First-principles data

[isotropic Eliashberg theory in PBEsol] RaAgAu in Pmmm, #47: superconducting critical temperature Tc from the isotropic Eliashberg equations = 0.0 K
[isotropic Eliashberg theory in PBEsol] SrTc2P2 in I4/mmm, #139: superconducting critical temperature Tc from the isotropic Eliashberg equations = 3.0 K
[isotropic Eliashberg theory in PBEsol] Ca2TaWN4 in P-6m2, #187: superconducting critical temperature Tc from the isotropic Eliashberg equations = 8.4 K
[isotropic Eliashberg theory in PBEsol] Li3Ga2 in R-3m, #166: superconducting critical temperature Tc from the isotropic Eliashberg equations = 0.0 K
[isotropic Eliashberg theory in PBEsol] CaLaHg4 in P6/mmm, #191: superconducting critical temperature Tc from the isotropic Eliashberg equations = 0.7 K
[isotropic Eliashberg theory in PBEsol] LiTi2In3 in P4/mmm, #123: superconducting critical temperature Tc from the isotropic Eliashberg equations = 0.0 K
[isotropic Eliashberg theory in PBEsol] Pt4Ag4Cd in I4/mmm: superconducting critical temperature Tc from the isotropic Eliashberg equations = 0.0 K
[isotropic Eliashberg theory in PBEsol] NaRa in Pm-3m, #221: superconducting critical temperature Tc from the isotropic Eliashberg equations = 0.0 K
[isotropic Eliashberg theory in PBEsol] La3GaO in Pm-3m: superconducting critical temperature Tc from the isotropic Eliashberg equations = 0.2 K
[isotropic Eliashberg theory in PBEsol] NiAs-type ScTe in P6_3/mmc, #194: superconducting critical temperature Tc from the isotropic Eliashberg equations = 0.1 K
[isotropic Eliashberg theory in PBEsol] BaIn2Ga2 in I4/mmm, #139: superconducting critical temperature Tc from the isotropic Eliashberg equations = 0.0 K
[isotropic Eliashberg theory in PBEsol] LuScS2 in P6_3/mmc, #194: superconducting critical temperature Tc from the isotropic Eliashberg equations = 0.0 K